Calculated properties

Gd<sub>2</sub>MgBe<sub>2</sub>Si<sub>2</sub>O<sub>10</sub> [P2<sub>1</sub>/c] / r²SCAN / volume per atom: 10.5 Å³/atom
Tl<sub>2</sub>Cd<sub>3</sub>Te<sub>4</sub> [Ibam], (123) face / r²SCAN / surface energy per unit area: 0.22 J/m²